First-principles data

Within DFT (r2SCAN), ordered Mg0.5Cd0.5S [I-42d] is found to have a volume of 24.0 Å3/atom.
Ti3STe5 [P3m1] was studied in hybrid DFT (HSE06) (remark: doubtful: it includes the strain energy of another functional's geometry), where its formation energy from the elements equals -0.92 eV per atom.
Within DFT (r2SCAN), La2CoRh2Ni [C2/m] (+1.6% uniaxial strain along [010], other dimensions held) is found to have an average distance from each atom to its closest neighbor of 2.721 angstrom, a shortest Co–neighbor distance in the first coordination shell of 2.569 angstrom and a maximum distance from Co to its first-shell neighbors of 2.651 angstrom.
the lanthanum platinum antimonide LaPtSb [P3m1] was studied in BEEF-vdW, where its density of electronic states g(E) within roughly 0.2 eV on either side of the Fermi level equals 0.387 states/eV per atom, its mean magnitude of the group velocity on the Fermi surface equals 3.513 10⁵ m/s, its Drude ħω_p (rms average over x, y and z) equals 2.406 eV, its intraband plasma energy for polarisation parallel to the basal plane equals 2.519 eV, its Drude plasma frequency for light polarized along c equals 2.165 eV and its ρ0λ averaged over transport directions equals 34.59 10⁻¹⁶ Ω m².
MoTiSiGe3 [C2] (biaxially strained by -2.25% in the (010) plane, cell otherwise fixed) was studied in PET-MAD-S 1.6 (machine-learned potential), where its min. optical phonon freq. at Γ (imag. as negative) equals 131.7 1/cm.
Within DFT (r2SCAN), corundum V2O3 [R-3c] (-1% biaxial strain in the (11-20) plane) (remark: doubtful; without LO-TO splitting) is found to have a highest phonon wavenumber at q = 0 (without LO–TO splitting) of 574 1/cm.
intermetallic Ta2W3Ru2 [R-3m] was studied in BEEF-vdW, where its formation energy from the elements equals -0.03 eV per atom.
Sr2AgP [R-3m] was studied in B1WC, where its calculated Eg^dir equals 1.307 eV.
Within r2SCAN+D3(BJ), the strontium aluminum tin hydride SrAlSnH [P3m1] is found to have a volume of 22.0 Å3/atom.
NaO2Cl [Cmcm] was studied in AK13, where its average electron effective mass equals 1.28 m_0.
Within hybrid DFT (HSE06), the vanadium tungsten phosphide VWP2 [Imm2] (remark: doubtful: it includes the strain energy of another functional's geometry) is found to have a formation energy from the elements of -0.73 eV per atom.
Within EAM (force field), TiCoNiAl [Pmmm] is found to have a min. optical phonon freq. at Γ (imag. as negative) of -64.52 1/cm.
MoSi2-type Au2Al (-0.5% biaxial strain parallel to (001)) was studied in WC, where its density of electronic states g(E) within roughly 0.2 eV on either side of the Fermi level equals 0.234 states/eV per atom and its mean magnitude of the group velocity on the Fermi surface equals 11.61 10⁵ m/s.
Within DFT (PBEsol), intermetallic YIr [P6_3/mmc] is found to have a mean magnitude of the group velocity on the Fermi surface of 3.588 10⁵ m/s, a polycrystalline shear modulus in the Voigt-Reuss-Hill approximation of 39.95 GPa, a VRH Young's modulus of 107.7 GPa, a single-crystal elastic constant C11 of 151.3 GPa, a single-crystal elastic constant C12 of 73.90 GPa and a single-crystal elastic constant C13 of 111.9 GPa.
NiCN2 [P-6m2] (8 GPa) was studied in DFT (PBEsol), where its calculated bandgap energy equals 0.00 eV.
Within DFT (PBEsol), the gold copper indium oxide AuCuIn2O4 [P-6m2] is found to have a min. optical phonon freq. at Γ (imag. as negative) of 35.49 1/cm.